tetragonal B2CSe (I-42d)
functional: PBEsol
remark: without LO-TO splitting
highest-frequency Γ mode without LO–TO splitting: 980 1/cm

tetragonal Ga2MgN4Sn (I-42m)
functional: HSE06
remark: without LO-TO splitting
highest-frequency Γ mode without LO–TO splitting: 686 1/cm

tetragonal AsPd5Zn (P4/mmm), fixed Pd5ZnP cell
functional: PET-OMat-S (machine-learned potential)
remark: without LO-TO splitting
highest-frequency Γ mode without LO–TO splitting: 258 1/cm

cubic Ge3InNi4 (Im-3m)
functional: PBEsol
remark: without LO-TO splitting
highest-frequency Γ mode without LO–TO splitting: 243 1/cm